DFT results

When a Si-on-Ga substitution neighboring an As vacancy (Si_Ga–V_As) in GaAs (charge +1, spin 1/2, about Cs symmetry, nucleus: As with 1 Si at 2.39 Å and 3 Ga at 2.48 to 2.49 Å, 2.39 Å from the atom with the most spin, mean of 2 alike) is calculated with r²SCAN on HSE06 geometries (remark: this charge is never the stable one), the eQV_zz/h at the ⁷⁵As nucleus is 58.2 MHz and the Voronoi spin population of the atom is 0.049 electrons.